Simulation summary

scalar-relativistic ωB97M-V gives the Os–Ir pair (neutral atoms, isolated) (lowest-lying state found, classical elastic scattering, repulsive part of the interaction, vs. relative kinetic energy) (remark: not checked against measurements) a diffusion cross section at 100 eV of 5.19 Å², a diffusion cross section at 300 eV of 3.61 Å², a diffusion cross section at 1000 eV of 2.21 Å² and a diffusion cross section at 3000 eV of 1.31 Å².